Crystal  Symmetry  Case  Method  Remark  Result
(10-10)-oriented CaTaN$_2$ surface  R-3m, #166  5.4 Å film  rev-vdW-DF2  -  vacuum work function 3.80 eV
In$_2$MnZr$_2$S$_6$  C2/m, #12  cadmium on the indium site, 1 in 6  LDA  not the ground state; doubtful: the moment doesn't fit the electron count, so bands are partly filled on this k-mesh  cell spin magnetic moment 14.29 μ_B; largest local magnetic moment (spin contribution) 4.209 μ_B
Pb$_5$CdS$_3$Se$_3$  Pmm2, #25  neutral lithium in an interstitial position, 24-atom cell  HSE06  -  calculated largest energy gap near the Fermi level 0.693 eV; calculated electronic gap between occupied and empty levels 0.000 eV
La$_2$Zr$_3$Zn$_2$  R3m, #160  -  MACE-MPA-0 (machine-learned potential)  -  B$_0$ 56 GPa
Sc5IrNi4  P4/mmm  -  HSE06  doubtful: it includes the strain energy of another functional's geometry  ΔH$_f$ -0.65 eV atom⁻¹
SnSi7C2Ge6  Cm  N substituting for C (4-fold site), 1 in 6  MACE-MPA-0 (machine-learned potential)  -  substitution energy E$_{sub}$ -1.08 eV
Ni$_4$Zn$_3$Ge  Fmmm, #69  -  r2SCAN  -  density of states N(E) averaged over approximately E$_F$ ± 0.4 eV 0.459 states/eV per atom
LaYTiO$_5$  P1, #1  -  LDA  -  calculated largest energy gap near the Fermi level 3.001 eV; calculated electronic gap between occupied and empty levels 3.001 eV
(100)-oriented Ba$_2$LaRh surface  P4/nmm, #129  6.1 Å film  r2SCAN  -  mean nearest-neighbour distance 3.046 angstrom; separation of the film's two opposite outermost atomic planes 4.832 angstrom; minimum interatomic distance 2.498 angstrom
(001)-oriented NiSiO$_3$ surface  C2/c, #15  7.3 Å film  r2SCAN+rVV10  doubtful: the cells may differ in a second way, such as a distortion that only some of them made, so their differences needn't come from the stated change  surface formation energy 1.56 J m⁻²
U$_3$Ru$_2$NiAl$_3$  P31m, #157  -  PBEsol  -  density of states N(E) averaged over approximately E$_F$ ± 0.4 eV 1.779 states/eV per atom; spin polarization near E$_F$ 47.65 %; largest local magnetic moment (spin contribution) 1.309 μ_B
Cr$_2$Si$_2$O$_7$  C2/m, #12  zinc on the chromium site, 1 in 6  HSE06  not the ground state  calculated largest energy gap near the Fermi level 3.321 eV; calculated electronic gap between occupied and empty levels 0.049 eV; cell spin magnetic moment 14 μ_B; largest local magnetic moment (spin contribution) 2.600 μ_B